First-principles data

- Mg3CrH7 [Cmcm]: HSE06 hybrid DFT calculated E_gap 0.8 eV